## Hf3Al3C5 in P63/mmc
r2SCAN meta-GGA results
plasma frequency: 3.63 eV
rms Fermi velocity: 8.84 ×10⁵ m/s
resistivity times mean free path: 33.1 ×10⁻¹⁶ Ω m²
lowest plasma frequency: 0.48 eV
highest plasma frequency: 4.43 eV
resistivity times mean free path along best axis: 22.2 ×10⁻¹⁶ Ω m²

## Ni₂Se₃ in P3̄1c, trigonal
r2SCAN meta-GGA results
plasma frequency: 2.54 eV
rms Fermi velocity: 3.20 ×10⁵ m/s
resistivity times mean free path: 28.4 ×10⁻¹⁶ Ω m²
lowest plasma frequency: 2.25 eV
highest plasma frequency: 3.02 eV
resistivity times mean free path along best axis: 21.2 ×10⁻¹⁶ Ω m²

## La₈Au₂In in C2/m, monoclinic
r2SCAN meta-GGA results
plasma frequency: 2.20 eV
rms Fermi velocity: 2.75 ×10⁵ m/s
resistivity times mean free path: 29.5 ×10⁻¹⁶ Ω m²
lowest plasma frequency: 1.70 eV
highest plasma frequency: 2.47 eV
resistivity times mean free path along best axis: 23.2 ×10⁻¹⁶ Ω m²

## LaEuPd₄P₄ in P4/mmm, tetragonal
r2SCAN meta-GGA results
plasma frequency: 3.51 eV
rms Fermi velocity: 4.30 ×10⁵ m/s
resistivity times mean free path: 18.1 ×10⁻¹⁶ Ω m²
lowest plasma frequency: 3.47 eV
highest plasma frequency: 3.60 eV
resistivity times mean free path along best axis: 17.1 ×10⁻¹⁶ Ω m²

## Ni2InAs in Pbcm
r2SCAN meta-GGA results
plasma frequency: 4.46 eV
rms Fermi velocity: 4.48 ×10⁵ m/s
resistivity times mean free path: 12.6 ×10⁻¹⁶ Ω m²
lowest plasma frequency: 4.09 eV
highest plasma frequency: 5.07 eV
resistivity times mean free path along best axis: 9.79 ×10⁻¹⁶ Ω m²

## Ni₂B in P1̄, triclinic
r2SCAN meta-GGA results
plasma frequency: 4.48 eV
rms Fermi velocity: 3.99 ×10⁵ m/s
resistivity times mean free path: 10.3 ×10⁻¹⁶ Ω m²
lowest plasma frequency: 3.56 eV
highest plasma frequency: 5.08 eV
resistivity times mean free path along best axis: 8.21 ×10⁻¹⁶ Ω m²

## NiPd₃Sb₂ in Ibam, orthorhombic
r2SCAN meta-GGA results
plasma frequency: 4.99 eV
rms Fermi velocity: 5.02 ×10⁵ m/s
resistivity times mean free path: 10.7 ×10⁻¹⁶ Ω m²
lowest plasma frequency: 4.02 eV
highest plasma frequency: 5.42 eV
resistivity times mean free path along best axis: 9.44 ×10⁻¹⁶ Ω m²

## LaMg₆Ag₄ in P6̄m2, hexagonal
r2SCAN meta-GGA results
plasma frequency: 4.66 eV
rms Fermi velocity: 5.84 ×10⁵ m/s
resistivity times mean free path: 14.6 ×10⁻¹⁶ Ω m²
lowest plasma frequency: 3.99 eV
highest plasma frequency: 5.77 eV
resistivity times mean free path along best axis: 9.76 ×10⁻¹⁶ Ω m²

## Ca2Pd3Sn2 in R3m
r2SCAN meta-GGA results
plasma frequency: 4.38 eV
rms Fermi velocity: 5.07 ×10⁵ m/s
resistivity times mean free path: 14.7 ×10⁻¹⁶ Ω m²
lowest plasma frequency: 4.06 eV
highest plasma frequency: 4.53 eV
resistivity times mean free path along best axis: 14.1 ×10⁻¹⁶ Ω m²

## Zn2InAs2 in P-3m1
r2SCAN meta-GGA results
plasma frequency: 4.41 eV
rms Fermi velocity: 8.18 ×10⁵ m/s
resistivity times mean free path: 22.2 ×10⁻¹⁶ Ω m²
lowest plasma frequency: 4.16 eV
highest plasma frequency: 4.54 eV
resistivity times mean free path along best axis: 21.5 ×10⁻¹⁶ Ω m²

## LaYZn₂Ge₂ in P6₃/mmc, hexagonal
r2SCAN meta-GGA results
plasma frequency: 2.29 eV
rms Fermi velocity: 3.25 ×10⁵ m/s
resistivity times mean free path: 33.5 ×10⁻¹⁶ Ω m²
lowest plasma frequency: 1.84 eV
highest plasma frequency: 2.49 eV
resistivity times mean free path along best axis: 28.1 ×10⁻¹⁶ Ω m²

## TiMnFe in Imma, orthorhombic
r2SCAN meta-GGA results
plasma frequency: 3.76 eV
rms Fermi velocity: 3.34 ×10⁵ m/s
resistivity times mean free path: 12.9 ×10⁻¹⁶ Ω m²
lowest plasma frequency: 3.65 eV
highest plasma frequency: 3.89 eV
resistivity times mean free path along best axis: 11.9 ×10⁻¹⁶ Ω m²